When a Zn atom (neighbours O at 1.97, 2.05, 2.05 and 2.09 Å; H at 1.72 Å; nearest metal In at 2.91 Å; 1.72 Å from the defect) at interstitial H (charge -1; as H on metal; nearest metals Zn at 1.7 Å, In at 1.8 Å, Zn at 2.8 Å, In at 2.8 Å and Ga at 2.9 Å) in amorphous InGaZnO4 is calculated with r2SCAN meta-GGA (remark: such values missed their lab check; a learned potential made the glass; usually not the lowest form at this charge), the nuclear quadrupole coupling constant C_Q of ⁶⁷Zn is 20.4 MHz and the electric-field-gradient (EFG) asymmetry η is 0.73.